1. cubic VLi3O4 in P-43m: r2SCAN+rVV10 bulk modulus 75 GPa
2. ZnZr(PO4)2 in I-4m2: r2SCAN bulk modulus 179 GPa
3. monoclinic Cd31CmPTe23S8 in Cm: r2SCAN+rVV10 bulk modulus 46 GPa
4. MgRe2N4 in Pnnm: r2SCAN+rVV10 bulk modulus 220 GPa
5. rhombohedral RhNi3Te8 in R-3: r2SCAN bulk modulus 67 GPa
6. orthorhombic AlGa3In2As6 in Pmn21: r2SCAN+rVV10 bulk modulus 69 GPa
7. Mn2Ni2Sn3 in Pnma: r2SCAN bulk modulus 91 GPa
8. tetragonal BeLi2SiSe4 in I-4: r2SCAN bulk modulus 44 GPa
9. InSn2Se2Br in P21/m: r2SCAN+rVV10 bulk modulus 27 GPa
10. TbYF6 in P321: r2SCAN bulk modulus 139 GPa
11. monoclinic SrK2B3CN2 in C2: r2SCAN+rVV10 bulk modulus 42 GPa
12. LiNiVO4 in P4122: r2SCAN+U bulk modulus 135 GPa
13. trigonal In2SeS2 in P-3m1: r2SCAN bulk modulus 25 GPa
14. CuNbW2Se6 in P63/mcm: r2SCAN+rVV10 bulk modulus 86 GPa
15. cubic PdBaGe in P213: r2SCAN bulk modulus 62 GPa
16. rhombohedral AcBaS2 in R-3m: r2SCAN bulk modulus 59 GPa